Calculated properties

compound & space group & case & theory & result \\
\hline
Ti₂AlC & No. 194 & Fe interstitial migration & PBEsol on r²SCAN geometries & magnetic moment of Fe (in the lowest state) 1.10 μB \\
Mo₃Si & No. 223 & Fe interstitial migration & RPBE on r²SCAN geometries & magnetic moment of Fe (at the transition state) 0 μB \\
Ta & No. 229 & Fe diffusing by the vacancy mechanism, on Ta's site, paired with a vacancy of Ta & optB86b-vdW on r²SCAN geometries & magnetic moment of Fe (in the lowest state) 0 μB \\